DFT results

According to r²SCAN, Au1 F1 Ni1 in Pmn2₁ has a magnetization M of 0.00 μ_B/atom. According to r²SCAN, Al5 Ir1 Y1 in P4/mmm has a λ of 0.25, a percentage of the electron-phonon coupling constant λ from the three lowest branches of 26 %, a critical temperature for superconductivity of 0.00 K, a superconducting Tc from anisotropic theory of 0.00 K, an electronic specific heat coefficient γ including electron-phonon enhancement of 4.8 mJ/(K² mol of formula units) and a N_↑(EF) + N_↓(EF) of 0.23 per eV per atom. According to r²SCAN, La1 O3 Pt1 in Pbcm (600 K) has a force from third-order IFCs as % of that from second-order IFCs at classical thermal displacements of 24, a four-phonon percentage of the total scattering rate of heat-carrying phonons of 6 and a percent of lattice heat conduction due to interband phonon tunneling of 15. According to r²SCAN+rVV10, MnThTe3 in Cmcm has a mean on-site force constant Φii of Mn of 55 N/m, a mean on-site force constant Φii of Th of 125 N/m and a mean on-site force constant Φii of Te of 89 N/m. According to r²SCAN+U, Mg2 O3 V1 in P3̄m1 has a ΔHf of -2.74 eV atom⁻¹. At the r²SCAN level, B3 Cs1 H8 in Cmcm (remark: without LO-TO splitting) shows a maximum zone-center phonon frequency (no LO-TO splitting) of 2555 cm⁻¹. At the r²SCAN level, Ge2 O6 Sb1 in C2/c (remark: has imaginary modes; may be too low, without LO-TO splitting) shows a max. phonon frequency of 941 cm⁻¹. According to HSE06 + SOC, Ge3 S1 Se2 in C2/m has a zero-doping Seebeck coefficient at room temperature in the third most conductive principal direction of 141 uV/K, a zero-doping Seebeck coefficient at 600 K in the third most conductive principal direction of 100 uV/K and a zero-doping Seebeck coefficient at 900 K in the third most conductive principal direction of 72 uV/K.